Simulation summary

DFT-PBE predicts that Ga$_{5}$PAs$_{4}$ (I$\bar{4}$, No. 82) (+0.75% biaxial strain parallel to (001)) has a strain perpendicular to the (001) plane of -0.635 %.

DFT-PBE gives kesterite-type Cu$_{2}$HgSnSe$_{4}$ (+1% biaxial strain parallel to (001)) a strain perpendicular to the (001) plane of -1.284 %.

DFT-PBE predicts that chalcopyrite CuGaSe2 (I-42d) (-1.5% biaxial strain in the (001) plane) has a strain perpendicular to the (001) plane of 1.688 %.

DFT (LDA) gives CsSnI$_{2}$Br (P4/mmm, No. 123) (+2.4% biaxial strain parallel to (001)) a strain perpendicular to the (001) plane of -0.481 %.

DFT-PBE gives reidite (zirconium silicate) (I4$_{1}$/a, No. 88) (+1% biaxial strain parallel to (001)) a strain perpendicular to the (001) plane of -0.924 %.

DFT-PBE gives MnS (manganese(II) sulfide) (I$\bar{4}$m2, No. 119) (-2% biaxial strain parallel to (001)) a strain perpendicular to the (001) plane of 2.721 %.

DFT-PBE gives BaSrTi$_{2}$O$_{6}$ (BST50) (P4mm, No. 99) (-0.8% biaxial strain parallel to (001)) a strain perpendicular to the (001) plane of 1.365 %.

DFT-PBEsol gives W$_{3}$MoO$_{12}$ (P4mm, No. 99) (-1.5% biaxial strain parallel to (001)) a strain perpendicular to the (001) plane of 1.528 %.

DFT-PBEsol gives LiBGeO$_{4}$ (I$\bar{4}$, No. 82) (-2.4% biaxial strain parallel to (001)) a strain perpendicular to the (001) plane of 2.506 %.

DFT-PBE gives Au$_{2}$CuIn (P4/mmm, No. 123) (+2% biaxial strain parallel to (001)) a strain perpendicular to the (001) plane of -3.046 %.

DFT (r2SCAN) predicts that SnZr$_{2}$CGe$_{2}$ (I$\bar{4}$m2, No. 119) (-3% biaxial strain parallel to (001)) has a strain perpendicular to the (001) plane of 4.552 %.

DFT-PBEsol gives Pb$_{2}$ZrTiO$_{6}$ (PZT 50/50) (P4mm, No. 99) (+0.8% biaxial strain parallel to (001)) a strain perpendicular to the (001) plane of -1.236 %.